First-principles data

[DFT (r2SCAN)] CoNbTaTi (space group F-43m, #216), at the lattice parameters of TiTaMoCo: net spin moment = 0.1 μB/atom
[hybrid DFT (HSE06)] NbAlSc2O7 (space group Cm, #8): computed band gap Eg = 5.7 eV
[WC] Hf2FeCo6 (space group C2/m), +3% biaxial strain in the (010) plane: near-Fermi-level density of states (DOS, window half-width ≈ 0.2 eV) = 1.353 states/eV per atom, DOS spin polarization near EF = -52.31 %, max. atomic spin moment ms = 2.117 μB
[DFT (r2SCAN)] AgFeSnSe4 (space group Imma): net spin moment = 0.1 μB/atom